DFT results

## ZnPtO3 (R-3), at 600 K
DFT (r2SCAN) results
κ_L along a in a single 100 nm grain: 4.8 W m⁻¹ K⁻¹
grain-interior phonon thermal conductivity parallel to b at 100 nm grain size: 4.8 W m⁻¹ K⁻¹
κ_L along c in a single 100 nm grain: 2.7 W m⁻¹ K⁻¹